r2SCAN+SOC gives a substitutional arsenic impurity at the antimony site (4-fold site) in tetragonal Y2Ni4GeSb3 (space group P-4m2, tetragonal) (1 in 12) (remark: doubtful: it includes the strain energy of another functional's geometry) an energy of substitution of -0.7 eV. r2SCAN+D3(BJ) predicts that In substituting for Sn (site 5 of 5) in Sn5S9Se (space group P3m1) (1 in 15) has an energy of substitution of 0.8 eV. r²SCAN gives a substitutional antimony impurity at the cadmium site (site 2 of 2) in tetragonal ordered Cd0.75Hg0.25Te (space group I-42m, tetragonal) (1 in 15) (remark: doubtful) an energy of substitution of 2.6 eV. r2SCAN+D3(BJ) gives Br substituting for Se (site 1 of 9) in Hf5Se9Te (space group P3m1) (1 in 27) an energy of substitution of 0.0 eV. GGA-PBEsol gives a substitutional lead impurity at the iron site in tetragonal ferric fluoride (FeF3) (space group I41/amd, tetragonal) (1 in 8) (remark: doubtful: two programs disagree under PBEsol) an energy of substitution of 0.9 eV. MACE-MPA-0 (machine-learned potential) predicts that a substitutional oxygen impurity at the carbon site in trigonal HfZrC (space group P3m1, trigonal) (1 in 9) has an energy of substitution of -3.5 eV. HSE gives a substitutional indium impurity at the tin site in tetragonal Zn2SnSe4 (space group I-4, tetragonal) (1 in 5) (remark: doubtful: it includes the strain energy of another functional's geometry) an energy of substitution of 0.7 eV. SCAN+rVV10 predicts that Hf substituting for Sc (next to 10 Cu and 8 Ni) in Sc2Ni5Cu5 (space group Pmmm) (1 in 4) (remark: doubtful: it includes the strain energy of another functional's geometry) has an energy of substitution of 0.4 eV.